First-principles data

(1 1 0) HfCoSi surface (F-43m, cubic), slab thickness = 10.2 Å by GGA-PBE -> mean distance to the nearest neighbour 2.410 Å, distance between the film's outermost nuclei 8.192 Å, shortest distance between two atoms 2.340 Å
MgZn2Se3 (Imm2), (010) surface, 12.2 Å film by r²SCAN -> mean distance to the nearest neighbour 2.436 Å, distance between the film's outermost nuclei 10.60 Å, shortest distance between two atoms 2.390 Å
(10-10) IrPt surface (R-3m, rhombohedral), slab thickness = 6.3 Å by DFT-LDA -> mean distance to the nearest neighbour 2.611 Å, distance between the film's outermost nuclei 5.093 Å, shortest distance between two atoms 2.567 Å
(11-20) ordered Sn₀.₅Ge₀.₅S₀.₅Te₀.₅ surface (R3m, rhombohedral), slab thickness = 4.2 Å by GGA-PBEsol -> mean distance to the nearest neighbour 2.559 Å, distance between the film's outermost nuclei 2.035 Å, shortest distance between two atoms 2.412 Å
Ti2CN (R-3m), (10-10) surface, 4.3 Å film by GGA-PBEsol -> mean distance to the nearest neighbour 1.967 Å, distance between the film's outermost nuclei 4.308 Å, shortest distance between two atoms 1.904 Å
(11-20) Ga₃PAsSb surface (P3m1, trigonal), slab thickness = 8.1 Å by GGA-PBEsol -> mean distance to the nearest neighbour 2.423 Å, distance between the film's outermost nuclei 7.200 Å, shortest distance between two atoms 2.321 Å
(1 1 0) W surface (Im-3m, cubic), slab thickness = 11.2 Å by GGA-PBEsol -> mean distance to the nearest neighbour 2.679 Å, distance between the film's outermost nuclei 8.766 Å, shortest distance between two atoms 2.666 Å
(1 1 0) ordered Rb₀.₅K₀.₅Cl surface (P4/mmm, tetragonal), slab thickness = 6.3 Å by DFT-LDA -> mean distance to the nearest neighbour 3.048 Å, distance between the film's outermost nuclei 3.216 Å, shortest distance between two atoms 2.981 Å
(0 1 0) PdAuSn₈ surface (C222, orthorhombic), slab thickness = 11.6 Å by GGA-PBEsol -> mean distance to the nearest neighbour 2.771 Å, distance between the film's outermost nuclei 8.578 Å, shortest distance between two atoms 2.730 Å
(0 1 0) ordered Hf₀.₂₅Zr₀.₂₅Ti₀.₅O₂ surface (Imm2, orthorhombic), slab thickness = 10.1 Å by r²SCAN -> mean distance to the nearest neighbour 1.918 Å, distance between the film's outermost nuclei 9.320 Å, shortest distance between two atoms 1.756 Å
(1 0 0) Pd₂Ni₅ surface (C2/m, monoclinic), slab thickness = 12.0 Å by GGA-PBEsol -> mean distance to the nearest neighbour 2.469 Å, distance between the film's outermost nuclei 11.05 Å, shortest distance between two atoms 2.411 Å
(1 0 1) rutile MgF₂ surface, slab thickness = 7.7 Å by r²SCAN -> mean distance to the nearest neighbour 1.936 Å, distance between the film's outermost nuclei 6.508 Å, shortest distance between two atoms 1.892 Å
rhombohedral Bi₂Se₃, 2D slab, 2 layers thick by r2SCAN+D3(BJ) -> mean distance to the nearest neighbour 2.895 Å, height between the outermost atoms 16.78 Å, mean spacing of the layers 9.795 Å
MnFe2 (P-3m1), (0001) surface, 7.3 Å film by GGA-PBE (remark: doubtful) -> mean distance to the nearest neighbour 2.313 Å, distance between the film's outermost nuclei 6.152 Å, shortest distance between two atoms 2.215 Å
NiSi, (001) thin film, thickness ~11 Å, Ge replacing the outermost Si atoms by GGA-PBE -> mean distance to the nearest neighbour 2.294 Å, height between the outermost atoms 10.56 Å, distance from a replaced site to the nearest atom of the rest of the film 2.397 Å
(1 0 0) AlTaO₄ surface (C2/m, monoclinic), slab thickness = 11.6 Å by GGA-PBEsol -> mean distance to the nearest neighbour 1.869 Å, distance between the film's outermost nuclei 10.23 Å, shortest distance between two atoms 1.803 Å
(1 1 0) AlN surface (F-43m, cubic), slab thickness = 13.9 Å by GGA-PBEsol -> mean distance to the nearest neighbour 1.863 Å, distance between the film's outermost nuclei 12.36 Å, shortest distance between two atoms 1.787 Å
(1 1 0) α-WB surface (I4₁/amd, tetragonal), slab thickness = 6.6 Å by DFT-LDA -> mean distance to the nearest neighbour 1.991 Å, distance between the film's outermost nuclei 5.348 Å, shortest distance between two atoms 1.763 Å
(1 0 0) MnP-type IrSi surface (Pnma, orthorhombic), slab thickness = 16.7 Å by GGA-PBE -> mean distance to the nearest neighbour 2.403 Å, distance between the film's outermost nuclei 15.61 Å, shortest distance between two atoms 2.363 Å
Cs, (110) thin film, thickness ~8 Å, Rb replacing the outermost Cs atoms by GGA-PBEsol -> mean distance to the nearest neighbour 4.905 Å, height between the outermost atoms 4.747 Å, distance from a replaced site to the nearest atom of the rest of the film 5.222 Å
(0 0 1) CoGa₂ surface (P4/mmm, tetragonal), slab thickness = 11.4 Å by GGA-PBE -> mean distance to the nearest neighbour 2.508 Å, distance between the film's outermost nuclei 8.780 Å, shortest distance between two atoms 2.506 Å
(0 1 0) Al₂B₃P₅ surface (Cm, monoclinic), slab thickness = 3.4 Å by GGA-PBEsol -> mean distance to the nearest neighbour 1.963 Å, distance between the film's outermost nuclei 3.179 Å, shortest distance between two atoms 1.867 Å
Zr3MoN4 (P-6m2), (11-20) surface, 7.8 Å film by GGA-PBE -> mean distance to the nearest neighbour 2.136 Å, distance between the film's outermost nuclei 6.284 Å, shortest distance between two atoms 2.025 Å
(1 0 0) ordered W₀.₄Mo₀.₆ surface (C2/m, monoclinic), slab thickness = 19.2 Å by GGA-PBEsol -> mean distance to the nearest neighbour 2.644 Å, distance between the film's outermost nuclei 17.60 Å, shortest distance between two atoms 2.504 Å
(1 0 0) Ni₂InSb surface (Pmn2₁, orthorhombic), slab thickness = 7.6 Å by GGA-PBE -> mean distance to the nearest neighbour 2.527 Å, distance between the film's outermost nuclei 6.212 Å, shortest distance between two atoms 2.454 Å
WMo3N4 (P-6m2), (11-20) surface, 4.3 Å film by GGA-PBEsol -> mean distance to the nearest neighbour 2.055 Å, distance between the film's outermost nuclei 2.695 Å, shortest distance between two atoms 2.017 Å
(0 1 0) SnGe₂SeTe₂ surface (P3m1, trigonal), slab thickness = 8.5 Å by GGA-PBE -> mean distance to the nearest neighbour 2.751 Å, distance between the film's outermost nuclei 6.646 Å, shortest distance between two atoms 2.562 Å
(10-10) epsilon-TiO surface, slab thickness = 15.6 Å by DFT-LDA -> mean distance to the nearest neighbour 1.986 Å, distance between the film's outermost nuclei 13.84 Å, shortest distance between two atoms 1.942 Å
(0 1 0) TaNb₂N₃ surface (Cm, monoclinic), slab thickness = 4.4 Å by GGA-PBEsol -> mean distance to the nearest neighbour 2.092 Å, distance between the film's outermost nuclei 2.779 Å, shortest distance between two atoms 2.032 Å
(10-10) AgAl surface (R-3m, rhombohedral), slab thickness = 5.9 Å by GGA-PBEsol -> mean distance to the nearest neighbour 2.680 Å, distance between the film's outermost nuclei 4.829 Å, shortest distance between two atoms 2.656 Å
(11-20) alpha-Ta₂C surface (P-3m1, trigonal), slab thickness = 4.6 Å by GGA-PBEsol -> mean distance to the nearest neighbour 2.099 Å, distance between the film's outermost nuclei 3.006 Å, shortest distance between two atoms 2.071 Å
(11-20) Ga₃P₂Sb surface (P3m1, trigonal), slab thickness = 6.0 Å by GGA-PBEsol -> mean distance to the nearest neighbour 2.393 Å, distance between the film's outermost nuclei 4.954 Å, shortest distance between two atoms 2.321 Å